{"compound": "LaBr₃", "space_group": "Cmcm", "method": "HSE06+D3(BJ)", "frequency of the highest optical mode at Γ in the computed cell [cm⁻¹]": 171.5}
{"compound": "TiHf₂S₆", "space_group": "P3̄m1", "system": "+1% biaxial strain parallel to (0001)", "method": "HSE06+D3", "lattice constant a [Å]": 3.584, "c [Å]": 17.82, "density [g/cc]": 5.002, "⟨dNN⟩ [Å]": 2.502, "shortest Ti nearest-neighbour distance [Å]": 2.455, "longest Ti bond length in the first coordination shell [Å]": 2.455}
{"compound": "ordered Mg₀.₄Hg₀.₂Zn₀.₄Se", "space_group": "I4̄m2", "system": "under 2 GPa pressure", "method": "HISS+SOC", "theoretical smallest valence-to-conduction band gap at the same k-point [eV]": 2.269}
{"compound": "Al₃P₂Sb", "space_group": "P4̄m2", "method": "vdW-DF-cx", "enthalpy of formation [eV per atom]": -0.4}
{"compound": "CdAu2Ag6Zn3", "space_group": "C2/m", "method": "HSE12s", "volume [Å^3/atom]": 17}
{"compound": "Al₄Pt₂RhRu", "space_group": "P4mm", "method": "SOGGA11", "enthalpy of formation [eV per atom]": -1.0}
{"compound": "Co₅NbTi₄", "space_group": "P4/mmm", "system": "under 3 GPa pressure", "method": "PBEsol+DMFT", "theoretical band gap Eg [eV]": 0.0}
{"compound": "ordered LaAgZn₀.₅Hg₀.₅Ga₂", "space_group": "C222", "method": "LDA", "enthalpy of formation [eV per atom]": -0.5}